Simulation summary

Q: What does r2SCAN give for interstitial hydrogen in amorphous InGaZnO$_4$ quenched at 270 K/ps (averaged over O sites coordinated by 3 Ga) (remark: a learned potential made the glass; not checked against measurements)?
A: The energy relative to the average O site (charge +1) is 0.19 eV.